Mn3Co3Ni2 (space group Immm), +2% biaxial strain in the (100) plane
functional: r²SCAN
electronic DOS in a window of about ±0.2 eV centered on the Fermi energy: 1.063 states/eV per atom
spin polarisation of the electronic states near the Fermi level: 3.64 %
largest on-site spin moment: 3.197 Bohr magnetons

Fe-Pt compound Fe$_{2}$Pt (space group Fd$\bar{3}$m), magnetic configuration: parallel
functional: GGA-PBEsol
electronic DOS in a window of about ±0.2 eV centered on the Fermi energy: 0.795 states/eV per atom
largest on-site spin moment: 2.306 Bohr magnetons

palladium niobium selenide PdNb$_{2}$Se$_{6}$ (space group C2/m)
functional: DFT-LDA
electronic DOS in a window of about ±0.2 eV centered on the Fermi energy: 0.545 states/eV per atom

Nb-Re compound Nb$_{8}$Re (space group I4/mmm), at a pressure of 4 GPa
functional: HSE
electronic DOS in a window of about ±0.2 eV centered on the Fermi energy: 0.920 states/eV per atom

Ir-Fe-Zn compound IrFeZn$_{6}$ (space group Pmm2)
functional: HISS
remark: not the ground state
electronic DOS in a window of about ±0.2 eV centered on the Fermi energy: 0.235 states/eV per atom
spin polarisation of the electronic states near the Fermi level: -9.62 %
largest on-site spin moment: 2.926 Bohr magnetons

Ti-Mo-Pt-Al compound TiMo$_{2}$Pt$_{2}$Al$_{4}$ (space group C222), at a pressure of 4 GPa
functional: optPBE-vdW
electronic DOS in a window of about ±0.2 eV centered on the Fermi energy: 0.852 states/eV per atom

Ba2Pt2Pd2As3 (space group I-4m2)
functional: HSE
electronic DOS in a window of about ±0.2 eV centered on the Fermi energy: 0.292 states/eV per atom

copper sulfide CuS (space group F$\bar{4}$3m)
functional: rSCAN
electronic DOS in a window of about ±0.2 eV centered on the Fermi energy: 0.808 states/eV per atom
mean Fermi speed: 5.005 10⁵ m/s

magnesium scandium titanium oxide MgSc$_{2}$TiO (space group P4/mmm)
functional: HSE
electronic DOS in a window of about ±0.2 eV centered on the Fermi energy: 0.490 states/eV per atom

Mg-Cd-Au-Cu compound Mg$_{2}$Cd$_{3}$AuCu$_{2}$ (space group C222)
functional: rSCAN
electronic DOS in a window of about ±0.2 eV centered on the Fermi energy: 0.226 states/eV per atom

Nb-Au compound NbAu$_{2}$ (space group P6/mmm), (11$\bar{2}$0) in-plane biaxial strain of -3%
functional: rev-vdW-DF2
electronic DOS in a window of about ±0.2 eV centered on the Fermi energy: 0.324 states/eV per atom
E(ε) − E(0): 39.61 meV per atom
average in-plane normal stress (+ tensile, − compressive): -13.22 GPa

ordered Ta$_{0.75}$Nb$_{0.25}$ (space group Cmcm), sheared by +1.12% between the [001] and [100] axes
functional: mBEEF
electronic DOS in a window of about ±0.2 eV centered on the Fermi energy: 1.349 states/eV per atom

Sr-Zn-Sn compound Sr$_{3}$Zn$_{2}$Sn$_{2}$ (space group Immm), (001) in-plane biaxial strain of +1.5%
functional: GGA-PBEsol
electronic DOS in a window of about ±0.2 eV centered on the Fermi energy: 0.410 states/eV per atom
E(ε) − E(0): 2.876 meV per atom
average in-plane normal stress (+ tensile, − compressive): 1.150 GPa

strontium nickel ruthenium germanide SrNiRuGe$_{2}$ (space group I$\bar{4}$m2), (100) in-plane biaxial strain of +1.6%
functional: vdW-DF-cx
electronic DOS in a window of about ±0.2 eV centered on the Fermi energy: 0.377 states/eV per atom

Ru-Al compound Ru$_{9}$Al (space group P$\bar{6}$m2), (11$\bar{2}$0) in-plane biaxial strain of -1%
functional: GGA-PBEsol
electronic DOS in a window of about ±0.2 eV centered on the Fermi energy: 0.759 states/eV per atom
E(ε) − E(0): 5.568 meV per atom
average in-plane normal stress (+ tensile, − compressive): -6.677 GPa

fluorite-type MgH$_{2}$
functional: HSE
electronic DOS in a window of about ±0.2 eV centered on the Fermi energy: 0.043 states/eV per atom

Mg2CdH6 (space group Fm-3m), on the lattice of Mg2FeH6
functional: LDA (VWN)
electronic DOS in a window of about ±0.2 eV centered on the Fermi energy: 0.127 states/eV per atom

barium platinum palladium antimonide Ba$_{2}$Pt$_{2}$Pd$_{2}$Sb$_{3}$ (space group I$\bar{4}$m2)
functional: GGA-PBEsol
electronic DOS in a window of about ±0.2 eV centered on the Fermi energy: 0.447 states/eV per atom
arithmetic mean of the Voigt and Reuss shear moduli: 30.65 GPa
VRH Young's modulus: 82.17 GPa
C$_{11}$: 125.0 GPa
C$_{12}$: 51.89 GPa
C$_{13}$: 71.53 GPa

Pd3TeSSe4 (space group P3m1, trigonal), (0001) plane strained biaxially by +1.5%
functional: DFT-LDA
electronic DOS in a window of about ±0.2 eV centered on the Fermi energy: 0.444 states/eV per atom

Ba-Pd-Ni compound BaPd$_{3}$Ni$_{2}$ (space group P6/mmm)
functional: r²SCAN
electronic DOS in a window of about ±0.2 eV centered on the Fermi energy: 1.139 states/eV per atom
arithmetic mean of the Voigt and Reuss shear moduli: 44.49 GPa
VRH Young's modulus: 118.3 GPa
C$_{11}$: 154.2 GPa
C$_{12}$: 82.14 GPa
C$_{13}$: 95.23 GPa

Fe-Rh-Al compound FeRh$_{2}$Al (space group P4/mmm), using the FeRh$_{2}$In cell parameters
functional: SCAN+rVV10
electronic DOS in a window of about ±0.2 eV centered on the Fermi energy: 0.504 states/eV per atom
mean Fermi speed: 3.452 10⁵ m/s
spin polarisation of the electronic states near the Fermi level: -49.97 %
largest on-site spin moment: 3.476 Bohr magnetons

Ta-Mo-Pt compound TaMoPt$_{8}$ (space group Cmmm)
functional: optB88-vdW
remark: doubtful: the average over energy may be far from the value at the Fermi level itself, and can even change the other way
electronic DOS in a window of about ±0.2 eV centered on the Fermi energy: 1.129 states/eV per atom

titanium germanide TiGe$_{3}$ (space group Cmcm)
functional: WC
electronic DOS in a window of about ±0.2 eV centered on the Fermi energy: 0.398 states/eV per atom

Ti-Au compound TiAu$_{4}$ (space group I4/m), (001) in-plane biaxial strain of +2%
functional: optPBE-vdW
remark: doubtful: the average over energy may be far from the value at the Fermi level itself, and can even change the other way
electronic DOS in a window of about ±0.2 eV centered on the Fermi energy: 0.652 states/eV per atom

Ti-Ru compound TiRu$_{3}$ (space group I4/mmm), using the TiAl$_{3}$ cell parameters
functional: DFT-LDA
electronic DOS in a window of about ±0.2 eV centered on the Fermi energy: 1.331 states/eV per atom
mean Fermi speed: 3.020 10⁵ m/s

L12 TiCo3 (space group Pm-3m)
functional: PBEsol+SOC
electronic DOS in a window of about ±0.2 eV centered on the Fermi energy: 1.398 states/eV per atom
largest on-site spin moment: 0.895 Bohr magnetons
highest atom-resolved orbital moment m$_{L}$ in absolute value: 0.046 Bohr magnetons

Au-Cd compound Au$_{3}$Cd (space group I4/mmm)
functional: r²SCAN
electronic DOS in a window of about ±0.2 eV centered on the Fermi energy: 0.275 states/eV per atom
mean Fermi speed: 13.91 10⁵ m/s

Ru-Pt-Cu-Al compound RuPtCuAl (space group F$\bar{4}$3m)
functional: r²SCAN
remark: doubtful: the average over energy may be far from the value at the Fermi level itself, and can even change the other way
electronic DOS in a window of about ±0.2 eV centered on the Fermi energy: 0.830 states/eV per atom

Ta-Ni compound Ta$_{2}$Ni (space group I4/mmm), using the Ta$_{2}$Pt cell parameters
functional: GGA-PBEsol
electronic DOS in a window of about ±0.2 eV centered on the Fermi energy: 1.043 states/eV per atom
mean Fermi speed: 3.646 10⁵ m/s
C$_{11}$: 226.0 GPa
C$_{12}$: 123.4 GPa
C$_{13}$: 98.84 GPa
C$_{33}$: 218.8 GPa

Ta$_{4}$SnC$_{2}$As (space group P$\bar{6}$m2), (0001) in-plane biaxial strain of +0.8%
functional: r2SCAN-L
electronic DOS in a window of about ±0.2 eV centered on the Fermi energy: 0.365 states/eV per atom

Co-Al compound Co$_{2}$Al (space group P6$_{3}$/mmc)
functional: BEEF-vdW
electronic DOS in a window of about ±0.2 eV centered on the Fermi energy: 1.701 states/eV per atom
spin polarisation of the electronic states near the Fermi level: -66.32 %
largest on-site spin moment: 1.317 Bohr magnetons

ordered Hf$_{0.5}$Ti$_{0.5}$PdGe$_{2}$ (space group P4mm), using the HfTiNi$_{2}$Ge$_{4}$ cell parameters
functional: r²SCAN
electronic DOS in a window of about ±0.2 eV centered on the Fermi energy: 0.487 states/eV per atom
arithmetic mean of the Voigt and Reuss shear moduli: 86.46 GPa
VRH Young's modulus: 224.3 GPa
C$_{11}$: 276.1 GPa
C$_{12}$: 170.4 GPa
C$_{13}$: 127.7 GPa